Within r2SCAN meta-GGA, an O vacancy in amorphous InGaZnO4 (cooled at 270 K/ps) (mean over sites, Fermi level at the conduction band minimum, against ½O2) (remark: a learned potential made the glass; not checked against measurements) is found to have an E_form, charge state +2 of 3.06 eV.
CN adsorbed on the Ir (211) facet was studied in RPBE//rev-vdW-DF2 (remark: the same calculation in rev-vdW-DF2 missed its lab check), where its energy of formation from CH4(g), NH3(g) and H2(g) equals 2.32 eV.
Ru(PhEt) adsorbed on Ru(10-11) (PhEt: ethylbenzene) was studied in r2SCAN+rVV10//rev-vdW-DF2 (remark: the same calculation in rev-vdW-DF2 missed its lab check), where its E_f [reference phases: Ru(s), CH4(g), H2(g)] equals 6.65 eV.
molecular H2 at an interstitial site in a-Ga-Zn-O (Ga:Zn atomic ratio 1:2) (relative to H2 in the gas phase, Fermi level at the CBM, averaged over positions next to voids) was studied in HSE06 hybrid DFT (remark: a learned potential made the glass; not checked against measurements), where its formation energy E_f of the intact H2 molecule with charge 0 equals 0.07 eV.
SiCH3 adsorbate on CoSi2(111), Si-terminated was studied in r2SCAN+rVV10//rev-vdW-DF2 (remark: the same calculation in rev-vdW-DF2 missed its lab check), where its energy of formation from CH4(g), SiH4(g) and H2(g) equals -0.83 eV.
SiClF2 adsorbed on Si/Ti-terminated C54-TiSi2(131) (axes a < b < c) was studied in r2SCAN+rVV10//rev-vdW-DF2 (remark: the same calculation in rev-vdW-DF2 missed its lab check), where its energy of formation from HF(g), SiH4(g), HCl(g) and H2(g) equals -5.41 eV.
CCHCHC(O)CHC adsorbed on the Mo (110) facet was studied in rev-vdW-DF2 (remark: this method missed its lab check), where its energy of formation from CH4(g), H2O(g) and H2(g) equals 4.23 eV.
SiCl2CH3(ads) on TiSi(210) (Si-term., b < c < a) was studied in optB88-vdW//rev-vdW-DF2 (remark: the same calculation in rev-vdW-DF2 missed its lab check), where its energy of formation from CH4(g), SiH4(g), HCl(g) and H2(g) equals -3.01 eV.
Within rev-vdW-DF2, Mo(cyclo[CCHCHCHCHCH]) adsorbed on Si-terminated hexagonal MoSi2(10-11) (remark: this method missed its lab check) is found to have an E_f [reference phases: Mo(s), CH4(g), H2(g)] of 5.73 eV.
chain-C6 adsorbed on Si-terminated PtSi(011) (axes b < a < c) (chain-C6: a chain of bare carbon atoms) was studied in r2SCAN+rVV10//rev-vdW-DF2 (remark: the same calculation in rev-vdW-DF2 missed its lab check), where its E_f (vs. CH4(g), H2(g)) equals 13.01 eV.
Within r2SCAN+rVV10//rev-vdW-DF2, CH2CHCHCH adsorbed on the Rh (111) facet (remark: the same calculation in rev-vdW-DF2 missed its lab check; the slab's lower magnetic state isn't used) is found to have an E_f (vs. CH4(g), H2(g)) of 3.12 eV.
Within r2SCAN+rVV10//rev-vdW-DF2, CNH adsorbate on NiSi2(111), Si-terminated (remark: the same calculation in rev-vdW-DF2 missed its lab check) is found to have an energy of formation from CH4(g), NH3(g) and H2(g) of 2.96 eV.